FeRh2 in Cmmm was studied in DFT (r2SCAN), where its net magnetization equals 0.00 μB per atom.